Simulation summary

formula	case	functional	remark	result
amorphous HfO2 with 6.7 OH/nm²	reaction O-H* + Hf(OiPr)4 → O-Hf(OiPr)3* + iPrOH (Hf(OiPr)4 = tetraisopropoxohafnium) at a full inhibitor layer of bis(dimethylamino)dimethylsilane (bound by SiMe2(NMe2)2 + H* → SiC4H12N* + C2H7N; 1.7 per nm²), lateral cell area: 1.19 nm²	HSE06-D3(BJ)//r2SCAN+rVV10	not checked against measurements; a surface atom is drawn up, over an unknown barrier; one patch of a glass that a learned potential made	E(adsorbed products) − E(separated reactants) -0.43 eV; reaction energy between isolated reactants and isolated products 0.22 eV
clean TiN(100) surface	reaction Mo(cht)(CO)3 → C10H7MoO3* + H* (by C-H scission, on the surface's metal atoms; Mo(cht)(CO)3 = tricarbonyl(cycloheptatriene)molybdenum) at a full inhibitor layer of ethanol (bound by EtOH → C2H5O* + ½ H2; 6.7 per nm²), less one molecule per cell,, lateral cell area: 1.78 nm²	r2SCAN+rVV10	not checked against measurements; a product has no bond to the surface, and might desorb	E(adsorbed products) − E(separated reactants) 0.70 eV
Ru(0001) (clean surface)	reaction C4H11OSi* + H2 → SiMe3(OMe) + H* at a full inhibitor layer of methoxytrimethylsilane (bound by SiMe3(OMe) → SiC4H11O* + ½ H2; 2.5 per nm²), lateral cell area: 1.57 nm²	RPBE//r2SCAN+rVV10	r2SCAN+rVV10 missed its lab check on layers' densities and losses; some of the layer's molecules broke further as it was packed	E(adsorbed products) − E(separated reactants) -0.92 eV; reaction energy between isolated reactants and isolated products -1.83 eV; E_des of the gaseous product -0.91 eV
W(110) (clean surface)	reaction C4H12NSi* → CH3* + C3H9NSi* at a full inhibitor layer of bis(dimethylamino)dimethylsilane (bound by SiMe2(NMe2)2 → SiC4H12N* + C2H6N*; 1.3 per nm²), lateral cell area: 1.48 nm²	RPBE//r2SCAN+rVV10	r2SCAN+rVV10 missed its lab check on layers' densities and losses; the products may lie far above their lowest places	reaction energy with products adsorbed 0.53 eV